Simulation summary

Q: What does DD-RSH-CAM give for Nb_Hf in monoclinic HfO2 (space group P21/c, #14)?
A: The distance from the Nb atom to its nearest neighbour, O (charge -2) is 2.10 Å and the displacement of the Nb atom from the lattice site (charge -2) is 0.16 Å.

Task: estimate the PBEsol on r2SCAN geometries result for one impact of a neutral 15 eV He atom on bare W(100) (incident along the normal, on a line that passes 0.55 Å from W at the top and 1.49 Å from W 1.5 Å below the top, slab at 0 K, at the moment of the greatest force on the projectile) (remark: not checked against measurements; one trajectory, not a mean).
Answer: potential energy (relative to the slab at rest and the projectile far away) 11.52 eV

Task: estimate the BEEF-vdW on rescaled rev-vdW-DF2 geometries result for As in place of one Nb atom 3.3 Å below the Si-terminated NbSi2(10-12) surface (remark: the same calculation in rev-vdW-DF2 missed its lab check on pure metals; metastable, as a structure with a displaced host atom lies lower).
Answer: substitution energy (As taken from gaseous AsH3 minus 3/2 H2, Nb returned to solid Nb) 3.36 eV

Q: What does DFT (r2SCAN) give for Ta at the bcc Mo Σ19 (116)[1-10] symmetric tilt boundary (A = 0.61 nm² per solute) (remark: not checked against measurements)?
A: The free-surface segregation energy from a substitutional site in bulk Mo (negative if bound) (solute left where the cleavage finds it) is 0.21 eV.

Q: What does r2SCAN+rVV10//rev-vdW-DF2 give for the reaction Ru(C2H5)Cp(CO)2* → Ru(CH3CH)Cp(CO)2* + H* on Ru(0001) precovered with 7.5 H per nm² (cell cross-section 1.59 nm^2) (remark: the same calculation in rev-vdW-DF2 missed its lab check on clean surfaces' barriers)?
A: The activation barrier from the adsorbed reactant is 0.24 eV, the energy of the transition state relative to the gas-phase reactant is -2.84 eV and the energy of the transition state less that on the clean surface, both relative to the gas is 0.22 eV.

Q: What does optB88-vdW//rev-vdW-DF2 give for cyclo[CH(SiCl3)CHCHCHCH] adsorbed on δ-phase Ni2Si(100) with Ni termination (axes b < a < c) (remark: the same calculation in rev-vdW-DF2 missed its lab check)?
A: The adsorption energy (negative if bound) is -2.18 eV and the formation energy (against HCl(g), SiH4(g), CH4(g) and H2(g)) is 1.13 eV.

Task: estimate the PBEsol (partly with r2SCAN force constants) + T-matrix and Boltzmann transport result for Cr_B in c-BAs (net charge: +1, unpaired electrons: 2, free-carrier scattering omitted) (remark: the same calculation in r2SCAN missed its lab check on dopants that give free carriers; leaves out scattering by the defect's spin or reorientation; from a small supercell, whose images affect the defect strongly).
Answer: lattice thermal conductivity at 300 K (1e17 defects/cm³) 1230 W/(m K), lattice thermal conductivity at 300 K (1e18 defects/cm³) 1020 W/(m K), lattice thermal conductivity at 300 K (1e19 defects/cm³) 456 W/(m K) and lattice thermal conductivity at 300 K (1e20 defects/cm³) 124 W/(m K)

Task: estimate the rev-vdW-DF2 result for adsorbed layer of P atoms on Al-terminated RuAl(100) (cell cross-section 1.07 nm^2).
Answer: work function (16.7 per nm²) 4.93 eV, mean Bader charge per adsorbate (16.7 per nm²) -0.43 e, work function (22.3 per nm²) 4.02 eV and mean Bader charge per adsorbate (22.3 per nm²) -0.36 e

Q: What does DFT (r2SCAN) give for nitrogen at the Σ9 (114)[1-10] symmetric tilt grain boundary in fcc copper (A = 1.08 nm² per solute) (remark: this method missed its lab check)?
A: The segregation energy from an interstitial site in bulk Cu (negative if bound) (most stable site) is -0.54 eV.

Task: estimate the r2SCAN+rVV10 result for P substituting for Cu at the coincidence interface of Al-terminated θ-CuAl2(001) with two sheets of graphene (most stable site, one solute atom per 1.08 nm², matched at 3:20 surface cells, rotated by 15°, graphene strained by 3.5% and -0.4%) (remark: an idealized interface, with no sites tried inside the graphene).
Answer: shortest P-Al distance from the solute 2.41 Å, shortest P-C distance from the solute 3.08 Å and Voronoi volume of the P solute 18.5 Å³

Q: What does rev-vdW-DF2 give for the α-Al2O3(0001)-supported Sb_2 cluster (bare support) (before reaction with the surface) (remark: the same calculation in r2SCAN+rVV10 missed its lab check; the heaped form may be barely stable, or a saddle; the flat form isn't level)?
A: The energy of the heaped or upright form less the flat-lying form is 0.84 eV.

Q: What does r2SCAN-D4//ωB97X-D3(BJ) give for the gas-phase dissociative electron attachment e⁻ + BMe3(OH2) → BMe2(OH2) + CH3⁻ (remark: not checked against measurements)?
A: The thermochemical threshold energy at 0 K is 4.03 eV.

Q: What does ωB97M-V//ωB97X-D3(BJ) give for the dissociation of OsH2 into OsH and H in the gas phase (remark: not checked against measurements)?
A: The bond dissociation energy at 0 K is 2.72 eV.

Q: What does DFT-PBEsol give for polar orthorhombic (Pca21) Hf0.25Zr0.75O2 with uncompensated vacancies on 1.56% of the O sites (stress-free, one quasi-random Zr24Hf8O63 cell, uniform polarization reversal with oxygen crossing the cation planes, through Pbcm) (remark: the same calculation in r2SCAN+rVV10 missed its lab check; real films switch at far lower fields)?
A: The intrinsic coercive field from the path's steepest slope (forward) is 14.7 MV/cm and the intrinsic coercive field from the path's steepest slope (backward) is 14.5 MV/cm.

Task: estimate the HSE06 on r2SCAN geometries result for an O atom (bonded to 1 In, 2 Ga and 1 Zn; 3.51 Å from the defect) at interstitial H (charge +1; as a hydroxyl; nearest metals Zn at 2.4 Å, Zn at 2.5 Å, Zn at 2.6 Å, Ga at 2.6 Å and In at 2.6 Å) in a-InGaZnO4 cooled at a rate of 270 × 10¹² K/s (remark: such values missed their lab check; a learned potential made the glass).
Answer: quadrupole coupling C_Q of ¹⁷O 2.02 MHz

Q: What does HSE06 on r2SCAN geometries give for an O atom (bonded to 3 In and 1 Zn at 1.98 to 2.38 Å) in amorphous In-Ga-Zn oxide (In:Ga:Zn = 4:2:3) (defect-free, quenched sample 4) (remark: such values missed their lab check; a learned potential made the glass)?
A: The quadrupole coupling C_Q of ¹⁷O is 2.79 MHz.

Task: estimate the PBEsol on HSE06 geometries result for the F_i–As_Si pair in α-quartz SiO2 (charge -1, spin 1/2, about C1 symmetry, nucleus: Si with 4 O at 1.59 to 1.63 Å, 3.04 Å from the atom with the most spin) (remark: this charge is never the stable one; the isotropic part lacks core polarization).
Answer: isotropic ²⁹Si hyperfine coupling a 6.87 MHz and axial ²⁹Si hyperfine coupling b (A∥ = a + 2b) 0.65 MHz

Q: What does r2SCAN-D4/SMD//B3LYP-D4 give for the aqueous cleavage of the Si-O bond of Si(CH3)(OH)2-OSiH3 (a cluster model of a low-k organosilicate) by HF with acetic acid (3 further explicit waters, etchant at 1 mol/L, its parts already together, associative path) (remark: this method missed its lab check; in ωB97M-V/SMD it lies below a neighboring minimum, so is no barrier from that side)?
A: The Gibbs energy of the second transition state relative to the separated reactants (H transfer, 25 °C) is 39.3 kJ/mol.

Task: estimate the LAK on r2SCAN geometries result for an O atom (neighbours In at 2.07 Å (which has 6 O), In at 2.16 Å (4 O), In at 2.28 Å (6 O), In at 2.51 Å (6 O); 3.25 Å from the defect) at an O vacancy (charge +1; the missing O was bonded to 2 In and 1 Ga; nearest metals In at 1.9 Å, In at 2.0 Å, Ga at 2.8 Å, In at 3.2 Å and In at 4.0 Å) in non-crystalline In–Ga–Zn oxide with [In]:[Ga]:[Zn] = 4:1:1 (remark: a learned potential made the glass; it may ionize in a larger cell; this form is never the stable one in HSE06).
Answer: net s spin on the atom (in its PAW sphere) 0.004 electrons and net p spin on the atom (in its PAW sphere) 0.042 electrons

Q: What does r2SCAN+rVV10 give for Rh_2/Si(100)-(2×1) with each dimer capped by one OH and one H, all OH groups lying along one side of the row (lowest-energy isomer located, incl. any surface reaction) (remark: an atom lies within the surface; it reacts with the surface, and a lower structure may well be missing)?
A: The shortest Rh-Rh distance within the cluster is 3.20 Å, the shortest distance to a surface Si atom is 2.24 Å, the net Bader charge on the cluster is -1.67 e, the net Hirshfeld spin moment on the cluster is 0.0 μB and the adhesion energy against the free cluster frozen in this shape (positive if bound) is 9.14 eV.

Q: What does ωB97M-V//PBE0-D3(BJ) give for the gas-phase reaction SiBr2(CH3)2 → SiBr(CH3)2 + Br (remark: not checked against measurements)?
A: The reaction enthalpy at 298 K is 402.6 kJ/mol.

Task: estimate the DFT-PBEsol result for randomly placed Si atoms on Zr sites in ZrSi2 (space group Cmcm) (2.9 per 100 lattice sites, or 9% of the Zr sites) (remark: many defects may have changed form on relaxing).
Answer: density 4.80 g/cm³ and volume change from the perfect crystal with as many sites (uncertain by 0.5 points or more) 0.3 %

Task: estimate the r2SCAN molecular dynamics result for one impact of a neutral 25 eV Ar atom on pristine (100)-oriented Si0.5Ge0.5 surface with p(2×2)-ordered asymmetric dimers (normally incident, aimed 0.80 Å from a top-layer Ge atom and 1.81 Å from one 1.5 Å deep, substrate temperature 0 K, depths relative to the highest substrate atom, negative above it) (remark: one trajectory, not a mean).
Answer: kinetic energy of the projectile (at 1.2 fs) 24.99 eV, kinetic energy of the projectile (at 7.1 fs) 24.86 eV, kinetic energy of the projectile (at 13.1 fs) 24.14 eV, kinetic energy of the projectile (at 19.2 fs) 21.16 eV, kinetic energy of the projectile (at 26.2 fs) 11.34 eV and kinetic energy of the projectile (at 28 fs) 8.89 eV

Q: What does transition-state theory on HSE06-D3(BJ)//r2SCAN+rVV10 give for the reaction Mg(C5H5)2(g) → MgC5H5* + C5H5* (dissociative adsorption; MgC5H5 goes to the N atom and C5H5 to the Ga atom) at two top atoms that surface each other across a trough (bare Ga and bare N) on clean (10-10) face of GaN (periodic surface cell, 1.32 nm²) (remark: r2SCAN+rVV10 missed its lab check on barriers; a higher saddle may lie on the way; a lower path may exist; crowded by its periodic images; the saddle covers only a later part of the step)?
A: The log10 of the rate constant of crossing the barrier in s⁻¹ (from the start of the path, 700 °C) is 10.8, the log10 of the rate constant of crossing the barrier in s⁻¹ (from the start of the path, 900 °C) is 11.2 and the log10 of the rate constant of crossing the barrier in s⁻¹ (from the start of the path, 1100 °C) is 11.5.

Q: What does LAK on r2SCAN geometries give for an In atom (bonded to 5 O; 2.73 Å from the defect) at an O vacancy (charge +2; the missing O was bonded to 3 In; nearest metals In at 2.1 Å, In at 2.2 Å, In at 2.6 Å, In at 2.7 Å and Zn at 3.6 Å) in non-crystalline In–Ga–Zn oxide with [In]:[Ga]:[Zn] = 3:1:2 (remark: such values missed their lab check, which had only other elements; a learned potential made the glass)?
A: The quadrupole coupling C_Q of ¹¹⁵In is 118 MHz.

Q: What does PBE0-D3(BJ) give for the gas-phase reaction Ga(NEtMe) → Ga(NHMe) + C2H4 (remark: not checked against measurements)?
A: The reaction enthalpy at 298 K is 96.8 kJ/mol and the reaction entropy at 298 K and 1 bar is 164 J/(mol K).

Q: What does HSE06 on r2SCAN+rVV10 geometries give for Yb-doped zinc-blende GaN (25% of cations replaced) (stress-free, Ga36Yb12N48 SQS supercell, one configuration) (remark: this method missed its lab check; 4f levels left out)?
A: The calculated band gap (counting any defect levels) is 3.12 eV.

Q: What does DFT (r2SCAN) give for interstitial C at the coincidence interface of tetragonal MoSi2(110) with Ti(0001) (one solute atom per 0.71 nm², with Ti strained 2.8% and 2.5% to fit a 4:9 surface-cell match at 0.1° rotation) (remark: not checked against measurements; an idealized interface, with no sites tried inside the Ti)?
A: The segregation energy from an interstitial site in bulk MoSi2 (negative if bound) (most stable site) is -5.36 eV.

Q: What does r2SCAN with HSE06 band edges give for W_Ga in beta-Ga2O3 (on the 4i site with 6 O neighbours at a mean 2.00 Å, with chemical potentials relative to the elements of 0 eV for W and 0 eV for Ga) (remark: not checked against measurements)?
A: The formation energy with Fermi level at valence band top (charge +2) is -4.47 eV, the formation energy with Fermi level at valence band top (charge +1) is -1.47 eV, the formation energy with Fermi level at valence band top (charge 0) is 2.53 eV and the formation energy with Fermi level in mid gap is -0.27 eV.

Task: estimate the RPBE//rev-vdW-DF2 result for the reaction TiI4* + Si* → TiI3* + SiI* on Si-terminated C49-TiSi2(021) (axes a < c < b) (remark: this method puts whole depositions too far uphill; the surface itself rearranges).
Answer: reaction energy (each species adsorbed separately) -0.54 eV

Task: estimate the B2GP-PLYP-D3(BJ)//ωB97X-D3(BJ) result for the gas-phase ion-pair formation e⁻ + SiH3(OAc) → SiH2(OAc)⁺ + H⁻ + e⁻ (remark: not checked against measurements).
Answer: thermochemical threshold energy at 0 K 9.39 eV

Task: estimate the DFT-PBEsol result for cluster of 3 Mo atoms on Ti(0001) (best structure from the search, no reaction with the substrate) (remark: the same calculation in r2SCAN+rVV10 missed its lab check; rests on an intact structure that is metastable against reacting with the surface; the program warned about an electronic state; the slab's magnetism may be an artefact).
Answer: energy per atom relative to the bulk metal 1.06 eV and binding energy per atom against free atoms (positive if bound) 6.06 eV